Calculated properties

r²SCAN predicts that ScMgAl (P63/mmc) has a Sc 3d orbital occupancy per atom of 1.9, a scandium 3d band centre (filled states only, Fermi level at zero) of -1.19 eV, an Al 3p orbital occupancy per atom of 3.1 and an aluminum 3p band centre (filled states only, Fermi level at zero) of -1.89 eV. r2SCAN+U+rVV10 predicts that TlCaTiCl6 (C2/c) has a Tl 6s orbital occupancy per atom of 2.0, a VBM-referenced center of mass of the occupied Tl 6s partial DOS of -3.69 eV, a Tl 6p orbital occupancy per atom of 0.7, a Ti 3d orbital occupancy per atom of 2.4, a VBM-referenced center of mass of the occupied Ti 3d partial DOS of -2.56 eV and a Cl 3p orbital occupancy per atom of 5.6. r2SCAN+rVV10 gives Ni2Se2BrCl (Pmm2) a Cl 3p orbital occupancy per atom of 5.4 and a chlorine 3p band centre (filled states only, Fermi level at zero) of -3.94 eV. r²SCAN predicts that Ta3Nb (Fm-3m) has a Ta 5d orbital occupancy per atom of 4.0, a tantalum 5d band centre (filled states only, Fermi level at zero) of -1.66 eV, a Nb 4d orbital occupancy per atom of 4.3 and a niobium 4d band centre (filled states only, Fermi level at zero) of -1.73 eV. r²SCAN gives MgHfIr2 (Fm-3m) a Hf 5d orbital occupancy per atom of 3.1, a hafnium 5d band centre (filled states only, Fermi level at zero) of -3.57 eV, an Ir 5d orbital occupancy per atom of 8.2 and an iridium 5d band centre (filled states only, Fermi level at zero) of -3.26 eV. r²SCAN predicts that orthorhombic perovskite BiInO3 (Pna21) has an In 5p orbital occupancy per atom of 0.7, a VBM-referenced center of mass of the occupied In 5p partial DOS of -3.50 eV, an O 2p orbital occupancy per atom of 5.0 and a VBM-referenced center of mass of the occupied O 2p partial DOS of -2.37 eV. r²SCAN predicts that Sr4PbO6 (R-3c) has a Pb 6s orbital occupancy per atom of 1.0, a VBM-referenced center of mass of the occupied Pb 6s partial DOS of -6.43 eV, a Pb 6p orbital occupancy per atom of 0.9, a VBM-referenced center of mass of the occupied Pb 6p partial DOS of -2.64 eV, an O 2p orbital occupancy per atom of 5.2 and a VBM-referenced center of mass of the occupied O 2p partial DOS of -1.08 eV. r²SCAN gives SrPtCd (Pnma) a Pt 5d orbital occupancy per atom of 9.5, a platinum 5d band centre (filled states only, Fermi level at zero) of -2.74 eV, a Cd 4d orbital occupancy per atom of 10 and a cadmium 4d band centre (filled states only, Fermi level at zero) of -9.02 eV. r2SCAN+rVV10 predicts that In2SnSbTe4 (P2/m) has an In 5s orbital occupancy per atom of 1.6, an indium 5s band centre (filled states only, Fermi level at zero) of -4.37 eV, an In 5p orbital occupancy per atom of 1.5, a Sn 5s orbital occupancy per atom of 1.8, a tin 5s band centre (filled states only, Fermi level at zero) of -6.35 eV and a Sn 5p orbital occupancy per atom of 2.0. r²SCAN gives Y2Cu4Zn5 (Immm) an Y 4d orbital occupancy per atom of 2.7, an yttrium 4d band centre (filled states only, Fermi level at zero) of -2.23 eV, a Cu 3d orbital occupancy per atom of 9.8, a copper 3d band centre (filled states only, Fermi level at zero) of -3.28 eV, a Zn 3d orbital occupancy per atom of 10 and a zinc 3d band centre (filled states only, Fermi level at zero) of -7.42 eV. r²SCAN predicts that Mg2AuZn (P4/mmm) has an Au 5d orbital occupancy per atom of 9.8, a gold 5d band centre (filled states only, Fermi level at zero) of -5.20 eV, a Zn 3d orbital occupancy per atom of 10 and a zinc 3d band centre (filled states only, Fermi level at zero) of -7.70 eV. r²SCAN predicts that CoRu2Ga3 (P4/mmm) has a Ga 4p orbital occupancy per atom of 2.1 and a gallium 4p band centre (filled states only, Fermi level at zero) of -4.16 eV. r2SCAN+U predicts that CeB2O4Br (P-1) has a Ce 5d orbital occupancy per atom of 1.1, a VBM-referenced center of mass of the occupied Ce 5d partial DOS of -4.38 eV, a Ce 4f orbital occupancy per atom of 1.2, a VBM-referenced center of mass of the occupied Ce 4f partial DOS of -0.23 eV, a B 2p orbital occupancy per atom of 1.1 and a VBM-referenced center of mass of the occupied B 2p partial DOS of -7.27 eV. r²SCAN predicts that MgSnSi2O6 (C2/c) has a Sn 5s orbital occupancy per atom of 1.6, a VBM-referenced center of mass of the occupied Sn 5s partial DOS of -3.61 eV, a Sn 5p orbital occupancy per atom of 1.1, a VBM-referenced center of mass of the occupied Sn 5p partial DOS of -3.53 eV, a Si 3p orbital occupancy per atom of 0.9 and a VBM-referenced center of mass of the occupied Si 3p partial DOS of -5.92 eV. r²SCAN gives CsLaSiO4 (P21/m) a Si 3p orbital occupancy per atom of 0.9, a VBM-referenced center of mass of the occupied Si 3p partial DOS of -3.16 eV, an O 2p orbital occupancy per atom of 5.0 and a VBM-referenced center of mass of the occupied O 2p partial DOS of -1.60 eV. r2SCAN+rVV10 gives Nb2NiS5 (Cmcm) a Ni 3d orbital occupancy per atom of 8.7, a nickel 3d band centre (filled states only, Fermi level at zero) of -2.39 eV, a Nb 4d orbital occupancy per atom of 3.9, a S 3p orbital occupancy per atom of 4.4 and a sulfur 3p band centre (filled states only, Fermi level at zero) of -3.58 eV.